First-principles data

monoclinic zirconium(IV) oxide (space group P2_1/c), Al-on-Zr substitution, charge -1, atom: Zr with 7 O at 2.06 to 2.31 Å, 3.6 Å from the defect / HSE06 ΔSCF on r²SCAN geometries (remark: such values missed their lab check, which had only other elements) / Zr 3d BE shift vs. pristine crystal: -0.39 eV